Task: estimate the r2SCAN+rVV10 result for K₃Ce₃PaS₈ (space group R-3m).
Answer: 5f orbital population per Pa atom (occupied states) 1.8, band center ε_5f − E_VBM of occupied Pa states -1.34 eV, 3p orbital population per S atom (occupied states) 4.7 and band center ε_3p − E_VBM of occupied S states -3.40 eV

Task: estimate the DFT-r2SCAN result for CaMo₂B₆ (space group Immm).
Answer: g(EF) 0.33 per eV per atom